Simulation summary

ZrMnZn3Hg (space group R3m) by HSE06 → computed electronic band gap 0.00 eV
Ba2BiBr (space group R-3m), -3% biaxial strain in the (0001) plane, other dimensions held by TASK → computed electronic band gap 1.75 eV